| crystal | space group | system | method | remark | work function [eV] |
|---|---|---|---|---|---|
| Fe2AsI | P-6m2 | (11-20) surface, 5.6 Å film | DFT-PBEsol | - | 4.96 |
| BMn | - | (001) thin film, thickness ≈ 8 Å, Fe substituted for the outermost Mn | DFT (r2SCAN) | doubtful | 4.68 |
| Sb2Zn (0 0 1) surface | Pa-3, no. 205 | d_slab = 16.4 Å | DFT (LDA) | - | 4.83 |
| IPdPtSb (11-20) surface | P3m1, no. 156 | d_slab = 6.3 Å | DFT-PBEsol | - | 4.75 |
| CrNiTe2 (0 1 0) surface | Imm2, no. 44 | d_slab = 17.1 Å | DFT-PBEsol | - | 4.48 |
| AlCo2Cu | - | (001) thin film, slab thickness of about 8 Å, indexed in the ordered cell, Al atoms nearest the surface replaced with Ti | DFT (r2SCAN) | doubtful | 4.53 |
| CTa2 | - | (10-10) thin film, thickness ≈ 8 Å, Nb substituted for the outermost Ta | RPBE | - | 3.12 |
| MoSi6W2 (0 0 1) surface | Immm, no. 71 | d_slab = 4.8 Å | DFT (r2SCAN) | - | 5.08 |